Computed values

formula	space group	system	functional	remark	result
MgHgGe2As4	I-4, No. 82	-	r²SCAN	-	elastic stiffness c13 48.61 GPa; elastic stiffness c33 80.84 GPa; elastic stiffness c44 41.43 GPa; isotropic Poisson ratio (VRH) 0.288; speed of sound (longitudinal, polycrystalline) 4.275 km/s; S-wave velocity of the polycrystalline material 2.334 km/s
In2GaAl2As5	I-4m2, No. 119	-	r²SCAN	-	elastic stiffness c13 50.58 GPa; elastic stiffness c33 102.0 GPa; elastic stiffness c44 48.14 GPa; isotropic Poisson ratio (VRH) 0.265; empirically predicted hardness H_V 5.717 GPa; speed of sound (longitudinal, polycrystalline) 4.943 km/s
Sr2NiO3Br	P4/nmm, No. 129	in the Sr2NiO3Cl lattice	r²SCAN	-	elastic stiffness c13 62.85 GPa; elastic stiffness c33 94.93 GPa; elastic stiffness c44 52.23 GPa; largest atomic spin magnetic moment 0.933 μ_B; isotropic Poisson ratio (VRH) 0.263; speed of sound (longitudinal, polycrystalline) 5.309 km/s
BaAs	P63/mmc, No. 194	-	vdW-DF-C09	-	elastic stiffness c13 24.32 GPa; elastic stiffness c33 53.60 GPa; elastic stiffness c44 26.70 GPa; isotropic Poisson ratio (VRH) 0.303; speed of sound (longitudinal, polycrystalline) 3.561 km/s; S-wave velocity of the polycrystalline material 1.895 km/s
Ru2RhAl	P4/mmm, No. 123	-	optPBE-vdW	-	elastic stiffness c13 184.9 GPa; elastic stiffness c33 325.6 GPa; elastic stiffness c44 126.2 GPa; isotropic Poisson ratio (VRH) 0.344; speed of sound (longitudinal, polycrystalline) 5.841 km/s; S-wave velocity of the polycrystalline material 2.850 km/s
AgPbSeF	P4/nmm, No. 129	-	vdW-DF3-opt1	-	elastic stiffness c13 53.51 GPa; elastic stiffness c33 72.03 GPa; elastic stiffness c44 28.97 GPa; isotropic Poisson ratio (VRH) 0.335; speed of sound (longitudinal, polycrystalline) 3.368 km/s; S-wave velocity of the polycrystalline material 1.678 km/s
Mn4FePtPd4	P4mm	-	PBEsol	not the ground state	elastic stiffness c13 157.0 GPa; elastic stiffness c33 202.0 GPa; elastic stiffness c44 105.6 GPa; largest atomic spin magnetic moment 3.943 μ_B; isotropic Poisson ratio (VRH) 0.334; speed of sound (longitudinal, polycrystalline) 4.896 km/s
La2ScTe	R-3m, No. 166	-	r²SCAN	-	elastic stiffness c13 28.00 GPa; elastic stiffness c33 65.95 GPa; elastic stiffness c44 29.74 GPa; isotropic Poisson ratio (VRH) 0.280; speed of sound (longitudinal, polycrystalline) 3.461 km/s; S-wave velocity of the polycrystalline material 1.912 km/s
BaPbO2	P4/mmm, No. 123	-	r²SCAN	-	elastic stiffness c13 53.21 GPa; elastic stiffness c33 160.9 GPa; elastic stiffness c44 35.33 GPa; isotropic Poisson ratio (VRH) 0.300; speed of sound (longitudinal, polycrystalline) 4.164 km/s; S-wave velocity of the polycrystalline material 2.224 km/s
Hf3V3GeSi2	P-62m	-	PBEsol	-	elastic stiffness c13 136.4 GPa; elastic stiffness c33 218.9 GPa; elastic stiffness c44 120.2 GPa; largest atomic spin magnetic moment 0.462 μ_B; isotropic Poisson ratio (VRH) 0.287; speed of sound (longitudinal, polycrystalline) 5.436 km/s
CsNa2TaSe4	I-42m, No. 121	-	AM05	-	elastic stiffness c13 9.50 GPa; elastic stiffness c33 21.41 GPa; elastic stiffness c44 4.83 GPa; isotropic Poisson ratio (VRH) 0.325; speed of sound (longitudinal, polycrystalline) 2.491 km/s; S-wave velocity of the polycrystalline material 1.269 km/s
Ga3Al3P4N2	P3m1, No. 156	-	r²SCAN	-	elastic stiffness c13 54.32 GPa; elastic stiffness c33 246.9 GPa; elastic stiffness c44 52.54 GPa; isotropic Poisson ratio (VRH) 0.265; empirically predicted hardness H_V 9.096 GPa; speed of sound (longitudinal, polycrystalline) 7.214 km/s
W2Co3Cu	R-3m, No. 166	-	HSE06	-	elastic stiffness c13 147.8 GPa; elastic stiffness c33 396.3 GPa; elastic stiffness c44 87.22 GPa; largest atomic spin magnetic moment 2.182 μ_B; isotropic Poisson ratio (VRH) 0.307; speed of sound (longitudinal, polycrystalline) 5.363 km/s
PbB2Te4	I422	-	PBEsol	-	elastic stiffness c13 19.02 GPa; elastic stiffness c33 109.8 GPa; elastic stiffness c44 20.04 GPa; isotropic Poisson ratio (VRH) 0.267; speed of sound (longitudinal, polycrystalline) 3.148 km/s; S-wave velocity of the polycrystalline material 1.775 km/s
AgCdAsS4	I-4, No. 82	-	PBEsol	-	elastic stiffness c13 27.83 GPa; elastic stiffness c33 43.88 GPa; elastic stiffness c44 16.79 GPa; isotropic Poisson ratio (VRH) 0.324; speed of sound (longitudinal, polycrystalline) 3.309 km/s; S-wave velocity of the polycrystalline material 1.687 km/s
Sr2CoAl	R3m	-	PBEsol	-	elastic stiffness c13 11.13 GPa; elastic stiffness c33 29.17 GPa; elastic stiffness c44 4.87 GPa; isotropic Poisson ratio (VRH) 0.362; speed of sound (longitudinal, polycrystalline) 3.135 km/s; S-wave velocity of the polycrystalline material 1.458 km/s
CsZnCoH6	P312, No. 149	-	r²SCAN	-	elastic stiffness c13 13.86 GPa; elastic stiffness c33 69.77 GPa; elastic stiffness c44 8.95 GPa; isotropic Poisson ratio (VRH) 0.302; speed of sound (longitudinal, polycrystalline) 3.956 km/s; S-wave velocity of the polycrystalline material 2.106 km/s
Ni2TaAl	P4/mmm, No. 123	-	r²SCAN	-	elastic stiffness c13 159.6 GPa; elastic stiffness c33 288.5 GPa; elastic stiffness c44 132.7 GPa; isotropic Poisson ratio (VRH) 0.316; speed of sound (longitudinal, polycrystalline) 5.451 km/s; S-wave velocity of the polycrystalline material 2.826 km/s
IrNi4Ag	P3m1, No. 156	-	PBEsol	-	elastic stiffness c13 134.8 GPa; elastic stiffness c33 333.2 GPa; elastic stiffness c44 51.49 GPa; largest atomic spin magnetic moment 0.714 μ_B; isotropic Poisson ratio (VRH) 0.345; speed of sound (longitudinal, polycrystalline) 5.135 km/s
ZrIr2Au	P4/mmm, No. 123	-	PBEsol	-	elastic stiffness c13 199.7 GPa; elastic stiffness c33 379.1 GPa; elastic stiffness c44 150.6 GPa; isotropic Poisson ratio (VRH) 0.292; speed of sound (longitudinal, polycrystalline) 4.893 km/s; S-wave velocity of the polycrystalline material 2.653 km/s
TaRu3	I4/mmm	-	r²SCAN	-	elastic stiffness c13 223.9 GPa; elastic stiffness c33 437.1 GPa; elastic stiffness c44 179.5 GPa; isotropic Poisson ratio (VRH) 0.298; speed of sound (longitudinal, polycrystalline) 5.915 km/s; S-wave velocity of the polycrystalline material 3.171 km/s
TaNb2MoCo8	P3m1, No. 156	-	r²SCAN	-	elastic stiffness c13 147.8 GPa; elastic stiffness c33 328.3 GPa; elastic stiffness c44 58.00 GPa; largest atomic spin magnetic moment 1.819 μ_B; isotropic Poisson ratio (VRH) 0.355; speed of sound (longitudinal, polycrystalline) 5.488 km/s
ThNF	R-3m	-	PBEsol	-	elastic stiffness c13 94.08 GPa; elastic stiffness c33 214.5 GPa; elastic stiffness c44 66.29 GPa; isotropic Poisson ratio (VRH) 0.304; speed of sound (longitudinal, polycrystalline) 4.958 km/s; S-wave velocity of the polycrystalline material 2.631 km/s
BaSrCd2	R3m, No. 160	in the BaSrZn2 lattice	PBEsol	-	elastic stiffness c13 25.37 GPa; elastic stiffness c33 23.57 GPa; elastic stiffness c44 4.46 GPa; isotropic Poisson ratio (VRH) 0.441; speed of sound (longitudinal, polycrystalline) 2.543 km/s; S-wave velocity of the polycrystalline material 0.826 km/s